Calculated properties

compound  symmetry  functional  result
NeTl2Ca3O4  R-3m  r2SCAN+rVV10  elastic shear modulus 18 GPa; elastic modulus (E) 46 GPa
Gd2Th5O13  P1, #1  DFT-r2SCAN  ΔH_f -4.03 eV/atom
MoSBr  F-43m, #216  DD-r2SCANH with spin-orbit coupling  smallest vertical gap relative to the band gap E_g, both from DD-r2SCANH 0.03 eV
NaTlO2  I4_1/amd, #141  AFQMC on cohesion (against r2SCAN)  ΔE_coh (AFQMC − DFT) 0.02 eV/atom